PBEsol predicts that a single Ag adatom on α-cristobalite SiO2(101) with 4.9 single silanols per nm² (unreacted with the surface) (remark: the same calculation in r2SCAN+rVV10 missed its lab check) has an E_b = E_slab + E_atom − E_slab+atom of 0.23 eV. r2SCAN+rVV10 gives the reaction Si2H6(g) + H* → Si2H5* + H2(g) (exchange with a surface group; the molecule's Si atom gives one of its own H atoms to the leaving group, and takes the surface's) at a surface Ge atom next to Ge on Si(001)-(2×1):H (2.36 nm² cell) a d(Si-Ge) of the new bond, product of 2.39 angstrom and a d(Si-H) of the new bond, product of 1.49 angstrom. LAK on r2SCAN geometries gives a Zn atom (bonded to 4 O at 1.98 to 2.03 Å) in amorphous indium zinc oxide with an atomic In:Zn ratio of 1:3 (defect-free, quenched sample 2) (remark: such values missed their lab check; a learned potential made the glass) a ⁶⁷Zn NQCC (C_Q) of 16.8 MHz. PBE0-D3(BJ) gives the gas-phase reaction SnMe3(NEtMe) → SnHMe3 + MeN=CHMe (remark: not checked against measurements) a ΔH(298 K) of reaction of 76.2 kJ/mol and a ΔS_rxn at 298 K and 1 bar of 166 J/(mol K). HSE06 on r2SCAN+rVV10 geometries predicts that polar orthorhombic (Pca21) HfO2 with La on 6.25% of the cation sites and F on 3.12% of the anion sites (stress-free, one quasi-random Hf30La2O62F2 cell, lowest unconstrained path found for polarization reversal in 32 formula units) (remark: not checked against measurements) has a polarisation switching barrier of 61.5 meV per formula unit. PBEsol on HSE06 geometries gives Al-site Cu (Cu(Al)) in sapphire (Al2O3) (charge +1, spin 1/2, about C1 symmetry, nucleus: Al with 6 O at 1.84 to 1.96 Å, 2.81 Å from the atom with the most spin) an e²qQ/h of ²⁷Al of -1.80 MHz and a Voronoi spin population of the atom of -0.001 electrons. PBEsol predicts that BAs (space group F-43m, No. 216) (in tension along [100], other stresses relaxed) has a tensile stress (true) at 30% extension of 50.8 GPa, a tensile stress (true) at 32.5% extension of 50.8 GPa, a tensile stress (true) at 35% extension of 49.8 GPa and a tensile stress (true) at 37.5% extension of 48.2 GPa. HSE06 on r2SCAN geometries predicts that an O atom (neighbours Zn at 1.96 Å (which has 3 O), Zn at 1.96 Å (4 O), Zn at 1.98 Å (4 O), Zn at 2.14 Å (5 O); 3.2 Å from the defect) at an O vacancy holding one H (charge 0; as H on metal; the missing O was bonded to 1 In, 1 Ga and 2 Zn; nearest metals Zn at 1.7 Å, Zn at 1.9 Å, Ga at 2.2 Å, In at 2.3 Å and Zn at 2.8 Å) in amorphous InGaZnO_x (In/Ga/Zn molar ratio 1/3/6) (remark: not checked against measurements; a learned potential made the glass; it may ionize in a larger cell; this form is never the stable one in HSE06) has an isotropic hyperfine interaction constant of the ¹⁷O nucleus of -75.1 MHz, a principal ¹⁷O hyperfine coupling constant of smallest magnitude of -65.4 MHz, a ¹⁷O HFC tensor principal value of intermediate magnitude of -65.6 MHz and a principal ¹⁷O HFCC (largest in magnitude) of -94.2 MHz. PBEsol on r2SCAN+rVV10 geometries predicts that a Pca2_1 Hf0.5Zr0.5O2 (111) slab in vacuum (5 cation layers) (polar axis c, Hf and Zr in alternate planes, with 1 × (Cl⁻ added on the positive face and H⁺ added on the negative face) per 45 Å² cell) (remark: not checked against measurements; sensitive to the arrangement of H) has a difference in vacuum energy level, positively poled face minus negatively poled face of 1.36 eV. r2SCAN molecular dynamics predicts that the recoil ejection of H from the surface of H-terminated Si(100)-(2×1) (one H per dimer atom) (kick 25° from the outward normal at a random open azimuth to the H atom, which has 1 H-Si bond to the surface and is outermost, 1.18 nm² cell at 0 K, one trajectory after a recoil of 3.866 eV) has a potential energy gained by the system at time 2.46 fs of 1.28 eV, a potential energy gained by the system at time 5.25 fs of 2.57 eV, a potential energy gained by the system at time 10.78 fs of 3.23 eV, a potential energy gained by the system at time 18.32 fs of 3.45 eV and a potential energy gained by the system at time 27.14 fs of 3.52 eV. r²SCAN predicts that a free-standing 0.76 nm thick (111) film of CoSi (space group P213) (12 atomic layers, unlike faces with the top one Co-terminated and cut 0.71 Å above the next Si layer, 300 K, current along [10-1], by projection on atomic spheres) (remark: magnetic here, unlike the bulk, perhaps spuriously; functionals differ widely on its moments) has a relative contribution of atomic layer 1 from the top (cobalt) to the ballistic conductance of 13.2 %, a relative contribution of atomic layer 2 from the top (silicon) to the ballistic conductance of 3.0 %, a relative contribution of atomic layer 3 from the top (cobalt) to the ballistic conductance of 39.5 %, a relative contribution of atomic layer 4 from the top (silicon) to the ballistic conductance of 0.6 %, a relative contribution of atomic layer 5 from the top (cobalt) to the ballistic conductance of 4.8 % and a relative contribution of atomic layer 6 from the top (silicon) to the ballistic conductance of 1.7 %. transition-state theory on optB88-vdW//r2SCAN+rVV10 (no better than guessing on published processes) gives the initial uptake of (tert-butyl)phosphine with no inhibitor on bare Si(100), with buckled dimers (p(2×2)) versus amorphous Si3N4 with 4.3 NH2 and 4.3 NH per nm² (precursor at 10 Pa) (remark: r2SCAN+rVV10 missed its lab check on sticking probabilities; first steps on ideal surfaces, not a film's selectivity; one patch of a glass that a learned potential made; the limits are for a further step that takes 1 s or no time; the slab has a lower form; this approach missed its lab check on selectivity; uptake on bare Si may be too low) a decadic logarithm of the rate of uptake on adsorbate-free Si normalised to that on Si3N4 (lower bound, 400 °C) of 12.3, a decadic logarithm of the rate of uptake on adsorbate-free Si normalised to that on Si3N4 (lower bound, 500 °C) of 9.9, a decadic logarithm of the rate of uptake on adsorbate-free Si normalised to that on Si3N4 (lower bound, 600 °C) of 8.8, an upper limit at 400 °C of log10(uptake rate on bare Si / uptake rate on Si3N4) of 17.5, an upper limit at 500 °C of log10(uptake rate on bare Si / uptake rate on Si3N4) of 15.9 and an upper limit at 600 °C of log10(uptake rate on bare Si / uptake rate on Si3N4) of 14.7.